First-principles data

When Hf2CSe MAX phase is calculated with r²SCAN, the atomic volume is 15.8 A^3/atom.
We ran r2SCAN+U on lutetium copper manganese oxide (Lu24Cu7MnO48) in P-1 and found that its atomic volume is 12.2 A^3/atom.
When Ba2YAgO4 in P4/mmm is calculated with r²SCAN, the atomic volume is 20.2 A^3/atom.
We ran r²SCAN on HfMn2 in P63/mmc and found that its atomic volume is 15.8 A^3/atom.
We ran r²SCAN on V5AlC2 in Cmcm (no spin) and found that its atomic volume is 11.7 A^3/atom.
We ran r²SCAN on strontium gallium hydride (SrGaH5) in Pnma and found that its atomic volume is 12.6 A^3/atom.
When Bi4As2S3 in P-3m1 is calculated with rev-vdW-DF2, the atomic volume is 26.6 A^3/atom.
When KBaNi4P4 in Cmmm is calculated with r²SCAN, the atomic volume is 18.3 A^3/atom.